Compound	Case	Theory	Remark	Result
gas-phase ligand-exchange reaction ZrCl4 + BBr3 → ZrBrCl3 + BBr2Cl	-	r2SCAN-D4//ωB97X-D3(BJ)	not checked against measurements	singlet TS enthalpy at 298 K with respect to the isolated reactants (step 1 of 2) 13.3 kJ/mol
gas-phase ligand-exchange reaction WO(CH3)3F + Al(CH3)3 → WO(CH3)4 + Al(CH3)2F	-	r2SCAN-D4//ωB97X-D3(BJ)	not checked against measurements; a lower saddle may exist	singlet TS enthalpy at 298 K with respect to the isolated reactants (step 2 of 2) -9.3 kJ/mol
gas-phase ligand-exchange reaction PtF6 + BCl3 → PtClF5 + BCl2F	-	PW6B95-D3(BJ)//ωB97X-D3(BJ)	not checked against measurements; strong spin-orbit coupling is left out	TS enthalpy at 298 K vs. separated reactants (triplet path, step 1 of 2) -80.3 kJ/mol
gas-phase ligand exchange PtH(CH3)2Cp + AlH3 → PtH2(CH3)Cp + AlH2(CH3)	-	ωB97M-V//ωB97X-D3(BJ)	not checked against measurements	singlet TS enthalpy at 298 K with respect to the isolated reactants (step 1 of 2) 31.9 kJ/mol
gas-phase ligand-exchange reaction Ti(CH3)Cl3 + AlH(CH3)2 → TiHCl3 + Al(CH3)3	-	r2SCAN-D4//ωB97X-D3(BJ)	not checked against measurements	singlet TS enthalpy at 298 K with respect to the isolated reactants (step 1 of 2) -9.5 kJ/mol
gas-phase ligand-exchange reaction MoOF4 + SiH2I2 → MoOF3I + SiH2FI	-	ωB97M-V//ωB97X-D3(BJ)	not checked against measurements; part of the path wasn't followed, so the barrier may be higher	relative enthalpy ΔH of the singlet TS at 298 K (separated reactants as zero) 42.7 kJ/mol
gas-phase ligand exchange Cu(dmap)2 + SiH2Cl2 → CuH(dmap) + SiHCl2OCH(CH2N(CH3)2)(CH3)	dmap: 1-dimethylamino-2-propoxide	ωB97M-V//ωB97X-D3(BJ)	not checked against measurements	ΔH≠ at T = 298 K, doublet spin surface, step 1 of 2, relative to separated reactants -37.6 kJ/mol
gas-phase protolysis Ru(CH3)Cp(CO)2 + CH3OH → Ru(CH3O)Cp(CO)2 + CH4	-	PW6B95-D3(BJ)//ωB97X-D3(BJ)	the same calculation in ωB97M-V missed its lab check on activation energies	singlet TS enthalpy at 298 K with respect to the isolated reactants (step 1 of 2) 158.3 kJ/mol
formation of Cu(C2H5)(acac) and Al(C2H5)2(acac) from Cu(acac)2 and Al(C2H5)3 by gas-phase ligand exchange	acac: acetylacetonate	PBE0-D3(BJ)//ωB97X-D3(BJ)	not checked against measurements; a far lower saddle may exist	ΔH≠ at T = 298 K, doublet spin surface, step 1 of 2, relative to separated reactants -17.3 kJ/mol
the gas-phase oxidative addition RuCl4 + N2H4 → Ru(NH2)2Cl4	-	r2SCAN-D4//ωB97X-D3(BJ)	the same calculation in ωB97M-V missed its lab check on activation energies; a ground state's spin is unsure; spin-contaminated	TS enthalpy at 298 K vs. separated reactants (triplet path, step 2 of 2) -26.3 kJ/mol
gas-phase ligand exchange Ir(acac)(cod) + AlI3 → Ir(cod)I + Al(acac)I2	acac: acetylacetonate, cod: 1,5-cyclooctadiene	PBE0-D3(BJ)//ωB97X-D3(BJ)	not checked against measurements	singlet TS enthalpy at 298 K with respect to the isolated reactants (step 1 of 2) -75.0 kJ/mol
the gas-phase oxidative addition NbCp(CO)3 + SiH2Cl2 → NbH(SiHCl2)Cp(CO)3	-	r2SCAN-D4//ωB97X-D3(BJ)	the same calculation in ωB97M-V missed its lab check on activation energies	singlet TS enthalpy at 298 K with respect to the isolated reactants (step 2 of 2) -99.1 kJ/mol
PtCl2(CO)2 + CH3C(O)OH → Pt(CH3C(O)O)Cl(CO)2 + HCl (protonolysis, gas phase)	-	CCSD(T)//ωB97X-D3(BJ)	the same calculation in ωB97M-V missed its lab check on activation energies; its basis overbinds saddles with such heavy atoms, so the barrier is probably too low	singlet TS enthalpy at 298 K with respect to the isolated reactants (step 2 of 2) 18.8 kJ/mol
gas-phase ligand-exchange reaction TiF4 + Ga(CH3)3 → Ti(CH3)F3 + Ga(CH3)2F	-	PW6B95-D3(BJ)//ωB97X-D3(BJ)	not checked against measurements; DFT didn't confirm the whole path	singlet TS enthalpy at 298 K with respect to the isolated reactants (step 1 of 2) -1.4 kJ/mol
Rh(acac)(COD) + BCl3 → Rh(COD)Cl + BCl2OC(CH3)(CHC(CH3)(O)) (gas phase)	acac: acetylacetonate, cod: 1,5-cyclooctadiene	r2SCAN-D4//ωB97X-D3(BJ)	not checked against measurements	singlet TS enthalpy at 298 K with respect to the isolated reactants (step 1 of 2) -6.2 kJ/mol
the gas-phase oxidative addition Rh(MeCp) + PH3 → RhH(MeCp)(PH2)	-	ωB97M-V//ωB97X-D3(BJ)	this method missed its lab check on activation energies	TS enthalpy at 298 K vs. separated reactants (triplet path, step 2 of 2) -102.3 kJ/mol